RPBE ΔSCF on r2SCAN+rVV10 geometries predicts that a surface Rh atom (bonded to 9 Rh, and to Co of the adsorbate; level with the adsorbate-free surface's top heavy atom) beside intact adsorbed CoCp2 on bare Rh(111) (coverage 1.01 per nm²) (remark: its lab check passed, but had no case like this; partly dissociated, with a bond stretched by over 18%; includes a rearrangement of the slab) has a core-level Rh 3d5/2 binding energy (from the Fermi level, calibrated to one measured line) of 306.96 eV and a core-level Rh 3d5/2 binding-energy shift (relative to the substrate's own line) of -0.26 eV.